Ba₄CoCuO₆ [C2/m, #12] was studied in mTASK, where its magnetic moment equals 0.33 μB per atom.